DFT results

Q: What does DFT (r2SCAN) give for a neutral silver-site vacancy in AgCu4Sn (F-43m, #216) (24-atom supercell)?
A: The electronic density of states near the Fermi level (within about 0.4 eV) is 0.387 states/eV per atom.